DFT results

| Formula | Symmetry | System | Theory | Remark | Result |
|---|---|---|---|---|---|
| In-Ga-Zn oxide (amorphous, 1:3:6 metal atomic ratio) | - | O atom (bonded to 1 In, 1 Ga and 2 Zn; 3.20 Å from the defect) at interstitial H (charge -1; as H on metal; nearest metals Zn at 1.6 Å, In at 2.2 Å, Zn at 2.6 Å, Ga at 2.7 Å and Ga at 3.1 Å) | r2SCAN | such values missed their lab check; a learned potential made the glass; usually not the lowest form at this charge; includes a lasting rearrangement of the glass | oxygen-17 quadrupolar coupling C_Q 3.37 MHz; EFG tensor asymmetry 0.54 |
| 4H-SiC | - | Cu_{Si}, 4H host, defect of charge -3 at the Si site having 4 C atoms between 1.89 and 1.90 Å away | r2SCAN | - | avg. Bader charge (4 C sites, 2.0 Å from defect center) -2.64 e; avg. Bader charge (7 Si sites, 3.0 Å from defect center) 2.77 e; avg. Bader charge (4 Si sites, 3.1 Å from defect center) 2.77 e |
| clean p(2×2)-reconstructed Si(100) surface with asymmetric dimers | - | band of the Si-Si stretch of Si bonded to three C and Si (mixed with the motion of the slab's own bonds; one mode per cell) at the reacting site after the step SiMe3(NMe2) → SiMe3* + NMe2*, supercell cross-section 1.2 nm² | rev-vdW-DF2 | the product may have lower forms | average length of the stretching bonds 2.365 Å |
| polar Pca2₁ phase of HfO2 with 6.25 cat.% Sr and 12.5 cat.% Nb | - | no applied stress, one SQS realization with cell contents Hf26Nb4Sr2O64 | HSE06 | not checked against measurements | unit-cell edge length a 5.271 Å; unit-cell edge b 5.046 Å; c lattice parameter 5.103 Å |
| wurtzite AlN | P63mc | Ti_{Al}-Ge_{Al} complex, charge +1, spin 1/2, about Cs symmetry, nucleus: Al with 4 N at 1.87 to 1.90 Å, 2.97 Å from the atom with the most spin, mean of 2 alike | PBEsol on HSE06 geometries | the isotropic part lacks core polarization | isotropic hyperfine parameter a for ²⁷Al 6.71 MHz; ²⁷Al anisotropic hyperfine constant b (A∥ = a + 2b) 0.56 MHz |
| initially bare Al(111), then modified (added Cl: 7.3 per nm²) | - | recoil ejection of Cl from the surface, kick along the outward normal to the Cl atom, which has 1 Cl-Al bond to the surface and is outermost, 0.83 nm² cell at 0 K, one trajectory after a recoil of 6.661 eV | r2SCAN molecular dynamics | - | peak pull-back force F_max(Cl) 3.06 eV/Å; upward displacement of the Cl atom at maximum force 0.61 Å; polar ejection angle θ as the Cl clears the surface 4 °; lateral translational energy of Cl upon detachment from the surface 0.01 eV; substrate kinetic energy as the chlorine atom escapes from the surface 0.71 eV; max atomic displacement (slab atoms, at the time of Cl escape) 0.58 Å |
| zinc-blende AlAs | - | B_{As}, neutral charge state, spin magnetic moment 2 μB | PBEsol (partly with r2SCAN force constants) + T-matrix | not checked against measurements; leaves out scattering by the defect's spin or reorientation; rough, as its electronic state depends on the k-points; sensitive to a small gap between the defect's levels | first (lowest) phonon-scattering resonance frequency, from phase shifts, whether sharp or broad 4.0 THz |
| surface reaction O3(ads) → O2(ads) + O(ads) on Cp-covered Ru(10-15) (1.8 Cp nm⁻²) | - | cell cross-section 1.69 nm^2 | RPBE//rev-vdW-DF2 | the layer rearranges into a higher form than its reference, and a lower one may exist; no saddle, as the path falls straight to the products; a reactant or product has no intact minimum | apparent activation energy along the proposed path, relative to the reactant in the gas phase -3.35 eV |